compound & functional & interfacial work of separation [J m⁻²] & closest atomic contact across the interface [Å] & interfacial contact potential [eV] \\
\hline
orthorhombic ZrTe$_5$(010) on orthorhombic PtGe(011) & r2SCAN+rVV10 & 0.37 & 2.61 & -0.31 \\